Simulation summary

| formula | space group | system | method | electron work function [eV] |
|---|---|---|---|---|
| WNb4Si3 | I4/mcm, tetragonal | (110) facet | DFT-r2SCAN | 4.5 |
| V3TiC | Pnma, orthorhombic | (100) facet | DFT-r2SCAN | 4.0 |
| Al2GaAg8 | P21/m, monoclinic | (010) facet | DFT-r2SCAN | 4.6 |
| Pd2Sr2Sb | C2/c, monoclinic | (11-3) facet | DFT-r2SCAN | 3.1 |
| Pd2B | Pnnm, orthorhombic | (101) facet | DFT-r2SCAN | 5.1 |
| Ta5N6 | P63/mcm, hexagonal | (11-20) facet | DFT-r2SCAN | 3.8 |
| WMo7 | R-3m | (0001) surface | DFT-r2SCAN | 4.0 |
| MoUC2 | Pnma, orthorhombic | (012) facet | DFT-PBEsol | 2.9 |
| ReOs3 | P63/mmc | (0001) surface | DFT-r2SCAN | 5.1 |
| CaAu6 | C2/c | (112) surface | DFT-r2SCAN | 4.5 |
| Fe3GaSn2 | P6/mmm | (0001) surface | DFT-r2SCAN | 4.8 |
| Fe3Ir | Fm-3m | (331) surface | DFT-r2SCAN | 4.5 |
| ZrTaC2 | R-3m | (10-14) surface | DFT (LDA) | 3.8 |
| TiTa2B2 | P4/mbm | (210) surface | DFT-r2SCAN | 4.4 |
| PbAuPd | Cmcm, orthorhombic | (010) facet | DFT-r2SCAN | 3.8 |
| CaRh3 | C2/m | (110) surface | DFT-r2SCAN | 3.0 |
| RhIr4 | I4/m | (231) surface | r2SCAN+rVV10 | 5.2 |
| Mo3W2 | I4/mmm, tetragonal | (105) facet | DFT-r2SCAN | 4.7 |
| ErCo2Si2 | I4/mmm | (105) surface, no spin | DFT-r2SCAN | 4.0 |
| Zr2Pd | I4/mcm | (101) surface | r2SCAN+rVV10 | 3.8 |
| Ru3FeCe2 | R-3m, rhombohedral | (21-31) facet | r2SCAN+rVV10 | 3.4 |
| Ta3NaN5 | Cmcm, orthorhombic | (043) facet | DFT-r2SCAN | 3.2 |
| ErPt2Si2 | I4/mmm | (101) surface | DFT-r2SCAN | 3.6 |
| WTiSi | Pnma, orthorhombic | (101) facet | DFT-r2SCAN | 4.1 |
| Hf6ON2 | P-31m | (11-21) surface | DFT-r2SCAN | 3.9 |
| Zr2ScSb | P42/mmc, tetragonal | (111) facet | DFT-PBEsol | 3.5 |
| Y2AgGa | Fm-3m | (211) surface | DFT-r2SCAN | 3.3 |
| InCu4Gd | F-43m, cubic | (110) facet | DFT-r2SCAN | 4.1 |
| AgHf2N | Cmcm, orthorhombic | (021) facet | DFT-r2SCAN | 3.7 |
| GaAg2Ca | Pnma, orthorhombic | (001) facet | DFT-r2SCAN | 3.4 |
| Cr2VSi6 | C222, orthorhombic | (201) facet | DFT-r2SCAN | 4.4 |
| GaCo3Zr2 | P63/mmc, hexagonal | (10-11) facet | DFT-r2SCAN | 3.5 |